First-principles data

compound & symmetry & theory & volume [Å³/atom] \\
\hline
Y3RuAl3Si2 & P-62m, No. 189 & DFT (r2SCAN) & 19 \\
FrFe2F7 & P4/mmm, No. 123 & r²SCAN+U & 16 \\
BaIr2B2 & I4/mmm, No. 139 & DFT (r2SCAN) & 18 \\
K2PdCl5 & P4/mmm, No. 123 & HSEsol & 28 \\
Cu3BrCl2 & Imm2, No. 44 & r²SCAN+rVV10 & 20 \\
Ag2BiF7 & C2/c, No. 15 & r²SCAN+rVV10 & 16 \\
CsYbI3 & Pnma & DFT (PBE) & 47 \\
Ca2PbIrO6 & P2_1/c, No. 14 & DFT (r2SCAN) & 13 \\